formula, system, theory, remark, transition-state energy (relative to the separated reactants) [eV], activation barrier (from the adsorbed state) [eV]
a-HfO₂ (6.7 OH/nm²), "reaction Hf(NMe2)4 → HfC8H24N4(H)* (in which the surface's O-H bond parts, with what it took from the surface in brackets; Hf(NMe2)4 = tetrakis(dimethylamido)hafnium) at a full inhibitor layer of butyltrihydroxysilane (bound by Si(nBu)(OH)3 + OH* → SiC4H11O3* + H2O; 4.2 per nm²), less one molecule per cell,, 1.19 nm² periodic slab model", r2SCAN+rVV10, "not checked against measurements; from a constrained structure, not a true saddle; one patch of a glass that a learned potential made; the reference layer relaxed to a lower form", -0.84, 0.14